Calculated properties

crystal & space group & system & theory & remark & result \\
\hline
FeCoAl2 & P4/mmm & neutral Co-on-Al antisite, under +2.25% of biaxial strain in the (001) plane, 32-atom cell & DFT (PBEsol) & - & D(E) averaged from about 0.4 eV below to about 0.4 eV above E$_{F}$ 0.855 states/eV per atom; spin polarisation of the electronic states near the Fermi level -31.64 %; total magnetization of the cell 6.805 Bohr magnetons; highest spin moment of any atom 1.815 Bohr magnetons \\
L12 Pt3Sn & Pm-3m & Lu substituting for Sn, 1 in 8 & HSE12 & - & D(E) averaged from about 0.4 eV below to about 0.4 eV above E$_{F}$ 0.259 states/eV per atom \\
SnInZr$_{2}$ & P4/mmm, No. 123 & neutral Sn-on-In antisite, 32-atom host supercell & MS-B86bl & - & D(E) averaged from about 0.4 eV below to about 0.4 eV above E$_{F}$ 0.533 states/eV per atom \\
Rh$_{3}$Ir$_{3}$Sc$_{2}$B$_{4}$ & P2/m, No. 10 & Fe-on-Rh substitution (site 1 of 3), site fraction 1/6 & DFT (r2SCAN) & - & D(E) averaged from about 0.4 eV below to about 0.4 eV above E$_{F}$ 0.341 states/eV per atom; spin polarisation of the electronic states near the Fermi level 7.83 %; total magnetization of the cell 1.62 Bohr magnetons; highest spin moment of any atom 1.156 Bohr magnetons \\
Sr3RhN3 & P63/m & neutral Rh vacancy, 28-atom cell & r2SCAN+SOC & - & D(E) averaged from about 0.4 eV below to about 0.4 eV above E$_{F}$ 0.710 states/eV per atom \\
Ni$_{5}$Co$_{4}$Fe$_{3}$ & P-4m2, No. 115 & neutral Co-on-Ni antisite (site 3 of 3), 48-atom host supercell & DFT (r2SCAN) & - & D(E) averaged from about 0.4 eV below to about 0.4 eV above E$_{F}$ 0.664 states/eV per atom; spin polarisation of the electronic states near the Fermi level -61.59 %; total magnetization of the cell 76.27 Bohr magnetons; highest spin moment of any atom 2.965 Bohr magnetons \\
AlTa$_{4}$C$_{3}$ & P6$_{3}$/mmc, No. 194 & W-on-Ta substitution (3-fold site), 12.5% W doping & DFT (r2SCAN) & - & D(E) averaged from about 0.4 eV below to about 0.4 eV above E$_{F}$ 0.334 states/eV per atom \\
MnZr$_{3}$Sc$_{3}$As$_{2}$ & P31m, No. 157 & - & r2SCAN+rVV10+SOC & - & D(E) averaged from about 0.4 eV below to about 0.4 eV above E$_{F}$ 1.083 states/eV per atom \\
InCa$_{3}$O & Pm-3m, No. 221 & Cd-on-Ca substitution, site fraction 1/21 & hybrid DFT (HSE06) & - & D(E) averaged from about 0.4 eV below to about 0.4 eV above E$_{F}$ 0.322 states/eV per atom \\
BiBa$_{5}$As$_{2}$ & I4/mcm, No. 140 & - & SCAN & doubtful: the average over energy may be far from the value at the Fermi level itself, and can even change the other way & D(E) averaged from about 0.4 eV below to about 0.4 eV above E$_{F}$ 0.482 states/eV per atom \\
Ni$_{3}$Pt$_{2}$Co$_{2}$ & R3m, No. 160 & Ag-on-Ni substitution (site 2 of 3), 16.7% Ag doping & DFT (r2SCAN) & - & D(E) averaged from about 0.4 eV below to about 0.4 eV above E$_{F}$ 0.973 states/eV per atom; spin polarisation of the electronic states near the Fermi level -68.46 %; total magnetization of the cell 12.76 Bohr magnetons; highest spin moment of any atom 2.098 Bohr magnetons \\
Zr2Pt2Se7Te & P3m1 & - & rev-vdW-DF2 & - & D(E) averaged from about 0.4 eV below to about 0.4 eV above E$_{F}$ 0.295 states/eV per atom \\
Al$_{3}$Pd$_{2}$U & P6/mmm, No. 191 & neutral U vacancy, 36-atom host supercell & DFT (PBEsol) & not the ground state & D(E) averaged from about 0.4 eV below to about 0.4 eV above E$_{F}$ 1.240 states/eV per atom; spin polarisation of the electronic states near the Fermi level 56.83 %; total magnetization of the cell 11.37 Bohr magnetons; highest spin moment of any atom 2.045 Bohr magnetons \\
SnNi$_{7}$ & P-6m2, No. 187 & Au-on-Ni substitution (site 1 of 3), site fraction 1/21 & MS1 & - & D(E) averaged from about 0.4 eV below to about 0.4 eV above E$_{F}$ 0.675 states/eV per atom; spin polarisation of the electronic states near the Fermi level -42.99 %; total magnetization of the cell 12.17 Bohr magnetons; highest spin moment of any atom 0.955 Bohr magnetons \\
CuMnSnSe4 & Imma & neutral Sn-on-Mn antisite, 28-atom cell & hybrid DFT (HSE06) & - & D(E) averaged from about 0.4 eV below to about 0.4 eV above E$_{F}$ 0.207 states/eV per atom; spin polarisation of the electronic states near the Fermi level 31.06 %; total magnetization of the cell 11.56 Bohr magnetons; highest spin moment of any atom 4.340 Bohr magnetons \\
MoHf$_{5}$Si$_{4}$ & P4/m, No. 83 & - & r2SCAN+SOC & - & D(E) averaged from about 0.4 eV below to about 0.4 eV above E$_{F}$ 0.434 states/eV per atom \\
NiPd3Au2Zn2 & Fmmm & - & WC & - & D(E) averaged from about 0.4 eV below to about 0.4 eV above E$_{F}$ 0.769 states/eV per atom; spin polarisation of the electronic states near the Fermi level -27.95 %; highest spin moment of any atom 0.431 Bohr magnetons \\
SrPdIn & P-6m2 & neutral Sr vacancy, 36-atom cell & r2SCAN+SOC & - & D(E) averaged from about 0.4 eV below to about 0.4 eV above E$_{F}$ 0.589 states/eV per atom \\
Zn$_{3}$RhIr$_{2}$Y$_{3}$ & P-62m, No. 189 & Pd-on-Ir substitution, 25% Pd doping & AM05 & - & D(E) averaged from about 0.4 eV below to about 0.4 eV above E$_{F}$ 0.540 states/eV per atom \\
Sr2NiPt3Si4 & P-4m2 & - & DFT (r2SCAN) & - & D(E) averaged from about 0.4 eV below to about 0.4 eV above E$_{F}$ 0.492 states/eV per atom \\
CsCl-type PbLi & - & In-on-Pb substitution, site fraction 1/16 & AM05 & - & D(E) averaged from about 0.4 eV below to about 0.4 eV above E$_{F}$ 0.358 states/eV per atom \\
Cr$_{5}$B$_{2}$P & Fmmm, No. 69 & Sb-on-Cr substitution (9-fold site), site fraction 1/20 & DFT (r2SCAN) & - & D(E) averaged from about 0.4 eV below to about 0.4 eV above E$_{F}$ 0.903 states/eV per atom \\
TaVO$_{4}$ & I-4m2, No. 119 & neutral Ta vacancy, 30-atom host supercell & r2SCAN+D3(BJ) & - & D(E) averaged from about 0.4 eV below to about 0.4 eV above E$_{F}$ 0.145 states/eV per atom; spin polarisation of the electronic states near the Fermi level 90.10 %; total magnetization of the cell 5 Bohr magnetons; highest spin moment of any atom 1.623 Bohr magnetons \\
GaCoFe$_{2}$ & P4/mmm, No. 123 & neutral N interstitial defect, 32-atom host supercell & r2SCAN+rVV10 & - & D(E) averaged from about 0.4 eV below to about 0.4 eV above E$_{F}$ 0.571 states/eV per atom; spin polarisation of the electronic states near the Fermi level -38.59 %; total magnetization of the cell 52.77 Bohr magnetons; highest spin moment of any atom 2.798 Bohr magnetons \\